Calculated properties

We ran r²SCAN+rVV10 on polar orthorhombic ZrO₂ with Ce substituting for 12.5% of the cations (0 GPa, Zr₂₈Ce₄O₆₄ quasirandom supercell, single configuration) and found that its lattice constant a is 5.307 Å, its lattice constant b is 5.112 Å and its lattice constant c is 5.141 Å.
When Ga in place of one Si atom 2.5 Å below the Si-terminated tetragonal WSi2(112) surface is calculated with rev-vdW-DF2, the height of Ga above the clean surface's top atoms is -2.52 Å, the displacement of Ga from the lattice site is 0.03 Å, the distance from Ga to the nearest Si is 2.49 Å, the distance from Ga to the nearest W is 2.62 Å, the Bader charge of Ga is 0.10 e and the largest displacement of a host atom is 0.35 Å.
When an O atom (bonded to 3 Ga at 1.86 to 1.94 Å) (the 3rd highest in coupling of 3 such) in Ga₂O₃ (amorphous) (defect-free, melt-quenched sample 2) is calculated with HSE06 on r²SCAN geometries (remark: such values missed their lab check; a learned potential made the glass), the quadrupole coupling C_Q of ¹⁷O is 5.88 MHz.
We ran rev-vdW-DF2//r²SCAN+rVV10 on the reaction SiH4(g) + Cl* → H* + SiH3Cl(g) (exchange with a surface group; the two bonds swap partners) at a surface Si atom on chlorine-terminated Si(001)-2×1 surface (in-plane supercell area 2.36 nm²) (remark: not checked against measurements) and found that its activation barrier (from the adsorbed state) is 1.49 eV, its transition-state energy (relative to the separated reactants) is 1.36 eV and its reverse barrier (from the adsorbed products) is 1.25 eV.
When one Cr atom on free-standing pristine monolayer GaS (where it lands) is calculated with r²SCAN+rVV10 (remark: this method missed its lab check), the distance from the sheet's mid-plane is 2.96 Å.
We ran r²SCAN ΔSCF on r²SCAN+rVV10 geometries on a Hf atom (in C9H24HfN3; bonded to 3 N, and to 3 O of the surface) of the adsorbed product of the step Hf(NEtMe)4 → Hf(NEtMe)3* + NEtMe* on HfO₂(1̄11) (monoclinic, clean surface) (0.76 nm⁻² coverage) (remark: its lab check passed, but had no case like this; its calibration, in a metal, may not carry over; the product may have lower forms; less sure for a transition metal in a compound) and found that its core-level Hf 4f7/2 binding energy (from the vacuum level of the adsorbate-free surface, calibrated to one measured line) is 21.18 eV.
We ran scalar-relativistic r²SCAN on an isolated neutral Y–Ir atom pair (lowest-energy electronic solution found, interaction potential in units of the bare nucleus–nucleus Coulomb energy) (remark: not checked against measurements; lacks spin-orbit coupling, which matters here) and found that its screening function (1.1 Å apart) is 0.00351, its screening function (1.2 Å apart) is 0.00231, its screening function (1.3 Å apart) is 0.00147, its screening function (1.4 Å apart) is 0.000889, its screening function (1.5 Å apart) is 0.000484 and its screening function (1.6 Å apart) is 0.000205.
We ran HSE06 on interstitial O in amorphous Ga-Zn oxide (Ga:Zn = 5:1) (at a site where it rests at charge 0 as a peroxide ion, with O bonded to Ga at 2.00 Å, Zn at 2.32 Å, and O bonded to Ga at 1.89 Å, Ga at 1.93 Å, Fermi level at the conduction band minimum, against ½O2) (remark: a learned potential made the glass; not checked against measurements, and a related check on crystals missed; a single hole may be bound too weakly; one site in one model) and found that its formation energy (charge -1) is -0.03 eV.
We ran r²SCAN ΔSCF on HSE06 geometries on an Al atom (bonded to 4 O at 1.76 to 1.91 Å and 1 F at 2.02 Å; bonded to the added F; 2.0 Å into the amorphous Al2O3 from the interface) at an O vacancy with added F (charge +1; 0.3 Å into the amorphous Al2O3 from the interface) in a stack of amorphous Al₂O₃ film on amorphous SiO₂ (remark: atoms' shifts narrowly missed their lab check; one small model of the interface; includes a wider rearrangement of the stack; the frozen core made Al's shifts 12% off in test molecules) and found that its core-level Al 2p binding-energy shift (relative to the mean line inside the amorphous Al2O3 without the defect) is 0.99 eV.
When one NH3 molecule in non-crystalline SiOCN with 11 atom % H (represented by Si₄₀O₄₀N₁₈C₁₀H₁₄) (at the minimum-energy site of one simulation cell, centre 1.99 Å from the closest atom of the guest-free glass, closest contact N···H = 1.87 Å) is calculated with r²SCAN+rVV10 (remark: not checked against measurements; the glass is a bond-switching model), the solution energy (from the free gas, negative if bound) is -0.74 eV and the zero-point correction to the solution energy is 0.09 eV.
When the gas-phase reaction Ge(NH2)(NMe2)3 → Ge(NMe2)3 + NH2 is calculated with a collision-limit estimate on ωB97M-V//PBE0-D3(BJ) (remark: not checked against measurements), the log10 of an upper bound on the high-pressure rate constant in s⁻¹ (200 °C) is -20.9, the log10 of an upper bound on the high-pressure rate constant in s⁻¹ (300 °C) is -14.0 and the log10 of an upper bound on the high-pressure rate constant in s⁻¹ (400 °C) is -9.1.
We ran LAK ΔSCF on r²SCAN geometries on a Ti atom (bonded to 5 N at 2.00 to 2.14 Å and 1 H at 2.22 Å; bonded to the added H; in the electrode's outer plane against the amorphous HfO2) at H on O's site (2.1 Å into the amorphous HfO2 from the electrode's outer plane) in a stack of junction of amorphous HfO₂ and amorphous SiO₂ between TiN(001) slabs with its oxygen content raised by 1.7 atoms per square nanometer (remark: atoms' shifts narrowly missed their lab check; one small model of the interface) and found that its core-level Ti 2p binding-energy shift (relative to the same atom without the defect) is -0.32 eV.
We ran r²SCAN+rVV10 on an O atom (bonded to H and C; donating an H bond to O) of intact adsorbed tBuCOOH on Mo(110) with one threefold-site O atom per two top-layer Mo atoms (2×1 periodicity) (0.89 nm⁻² coverage) and found that its bond length O-H is 1.04 Å, its bond length O-C is 1.29 Å, its hydrogen-bond length from H to its acceptor (donated to O) is 1.45 Å and its height above the adsorbate-free surface's top heavy atom is 2.3 Å.
We ran PBE0-D3(BJ)//ωB97X-D3(BJ) on the gas-phase dissociative electron attachment e⁻ + GaMe2Br → GaMeBr + CH3⁻ (remark: not checked against measurements) and found that its thermochemical threshold energy at 0 K is 3.14 eV.
When a Zn atom (bonded to 5 O; 3.68 Å from the defect) at interstitial H (charge -1; as H on metal; nearest metals In at 1.9 Å, In at 2.2 Å, Ga at 2.6 Å, Ga at 2.6 Å and Zn at 2.8 Å) in amorphous InGaZnO4 is calculated with LAK on r²SCAN geometries (remark: such values missed their lab check; a learned potential made the glass; usually not the lowest form at this charge), the quadrupole coupling C_Q of ⁶⁷Zn is 43.6 MHz.
When adsorbed Al(CH₂CHCH₂)(CH₃)₂ on Al/Co-terminated CoAl(110) is calculated with optB88-vdW//rev-vdW-DF2 (remark: the same calculation in rev-vdW-DF2 missed its lab check; a bond is so stretched that an adsorbate may be little more than its pieces; some starts fell apart, so it may be short-lived), the adsorption energy (negative if bound) is -2.57 eV and the formation energy (against Al(s), CH4(g) and H2(g)) is 1.82 eV.
We ran PBEsol ΔSCF on r²SCAN+rVV10 geometries on an N atom (bonded to 2 C and Si, and to Si of the surface) of intact adsorbed SiMe2(NMe2)2 on dried a-SiO₂ with strained, exposed Si atoms and 1.4 free OH groups per nm² (0.69 nm⁻² coverage) (remark: not checked against measurements; one small patch, and a learned potential made the glass; the surface is metastable, as it has a lower form) and found that its core-level N 1s binding-energy shift (relative to N bonded to 2 C and Si in gaseous SiMe2(NMe2)2) is 2.32 eV.
We ran RPBE on the Cu adatom on Al/Cu-terminated C2/m CuAl(20-1) (ideal cut, cell with β = 125°) (remark: not checked against measurements; a lower form of the defect may exist; another, rearranged cut of this plane is lower; this ideal face wouldn't be stable in equilibrium) and found that its effective formation energy (against the bulk, stoichiometric crystal at 300 °C) is 0.13 eV.
When cleavage of the SnF₃–NH₂ bond in gas-phase SnF₃(NH₂) is calculated with B2GP-PLYP-D3(BJ)//ωB97X-D3(BJ) (remark: not checked against measurements), the bond dissociation energy at 0 K is 3.09 eV.
We ran rev-vdW-DF2 on the elementary step Al(CH₃)F* + * → Al(CH₃)* + F* on Ru(0001) (remark: this method puts whole depositions too far uphill) and found that its reaction energy (each species adsorbed separately) is 0.92 eV.
We ran harmonic transition-state theory on rev-vdW-DF2 on C₂H₅(ads) → C₂H₄(ads) + H(ads) on TiN(100) with mixed N/Ti termination (remark: this method missed its lab check on barriers) and found that its log10 of the forward rate constant in s⁻¹ (200 °C) is 1.5, its log10 of the forward rate constant in s⁻¹ (300 °C) is 3.5, its log10 of the forward rate constant in s⁻¹ (400 °C) is 5.0 and its log10 of the backward rate constant in s⁻¹ (300 °C, per site at unit coverages) is 9.7.
When SiH₄ adsorbed on W(110)-(2×1)-O with 0.5 ML O in threefold hollows (molecularly adsorbed at 0.88 per nm²) is calculated with r²SCAN+rVV10 (remark: not checked against measurements; at best metastable, as a reacted form is lower in r2SCAN+rVV10), the adsorption energy (negative if bound) is -0.40 eV.
We ran r2SCAN on Sn solute atom in the Σ7 (321)/[1̄11] symmetric tilt GB in face-centred cubic Au (one segregated atom for every 0.95 nm² of boundary) (remark: not checked against measurements) and found that its free-surface segregation energy from a substitutional site in bulk Au (negative if bound) (solute at its most stable site on either fracture surface) is -1.11 eV.
We ran PBE0-D3(BJ) on gaseous WF6 and found that its W-F distance (centre to ligand) is 1.831 Å, its intrinsic atomic orbital charge on the central W is 2.49 e and its Bader charge on the central W is 3.57 e.
When tetragonal (P42/nmc) ZrO2 with Ga on 3.12% of the cation sites and Nb on 3.12% of the cation sites (stress-free, one quasi-random Zr30GaNbO64 cell) is calculated with LDA (remark: the same calculation in r2SCAN+rVV10 missed its lab check), the energy relative to the polar Pca21 phase is -4.4 meV per formula unit.
When the reaction Al(CH3)3* + CuCl* → Al(CH3)3Cl* + Cu* on Cu(111) is calculated with harmonic transition-state theory on RPBE//rev-vdW-DF2 (remark: the path may rise further; a lower minimum than the products' lies just after the saddle; only an estimate, as no saddle converged), the log10 of the backward rate constant in s⁻¹ (300 °C, per site at unit coverages) is 13.1.
We ran DD-PBE0 on r²SCAN geometries on an extra Sn atom in amorphous sp²-bonded BN (mean over cells' lowest sites) (remark: not checked against measurements; the glass is a bond-switching model; the guest binds to a flaw of the glass in some cells; an electronic state is unsure; this method may prefer other sites) and found that its transition level above valence band (+2/0) is 2.28 eV.
We ran r²SCAN+rVV10 on the 180° domain wall on (101̄0) in R3c LiTaO₃ (X-wall, +3% biaxial strain in the basal plane) and found that its wall width 2ξ of a tanh profile is 2.7 Å.
When wurtzite ZnO containing 25 at.% beryllium relative to total cations (fully relaxed, one Zn₃₆Be₁₂O₄₈ SQS, lowest unconstrained polarization switching pathway found for 48 f.u.) is calculated with HSE06 on r²SCAN+rVV10 geometries (remark: not checked against measurements), the switching barrier is 38.3 meV per formula unit.
When RuH(PF₃)₂(a) → RuH(PF₃)(a) + PF₃(a) on the (110) face of CsCl-prototype RuSi terminated by both Ru and Si is calculated with RPBE//rev-vdW-DF2, the activation barrier from the adsorbed reactant is 1.17 eV.
We ran ωB97M-V//ωB97X-D3(BJ) on the gas-phase dissociation GeMe3(SiH3) → GeMe2(SiH3) + CH3 (remark: not checked against measurements) and found that its bond dissociation energy at 0 K is 3.29 eV.
We ran CCSD(T)//ωB97X-D3(BJ) on the vapor-phase elimination of atomic H from GeHI₂ to give GeI₂ (remark: not checked against measurements) and found that its bond dissociation energy at 0 K is 1.50 eV.